Simulation summary

[r2SCAN+D3(BJ)] Pd8SSi2 (#2), neutral missing silicon atom (v_Si), 33 atoms per supercell: mean density of states in a window of roughly ±0.4 eV centred on E_F = 0.438 states/eV per atom
[OFR2] Pd5Ti3 (#123), substitutional hafnium impurity at the palladium site (Hf_Pd) (next to 9 Pd and 5 Ti), substitution level 1/20 (remark: doubtful: it includes the strain energy of another functional's geometry): ΔE_sub = 1.66 eV